DFT results

HSE06 on r2SCAN geometries predicts that an O atom (bonded to 2 In, 1 Ga and 1 Zn; 3.44 Å from the defect) at interstitial H (charge +1; as a hydroxyl; nearest metals Ga at 2.3 Å, Zn at 2.6 Å, In at 2.8 Å, In at 2.9 Å and In at 3.0 Å) in InGaZnO₄ (amorphous) (remark: such values missed their lab check; a learned potential made the glass; includes a lasting rearrangement of the glass; the sign means little, as η is near 1) has a ¹⁷O QCC (C_Q) of 3.29 MHz.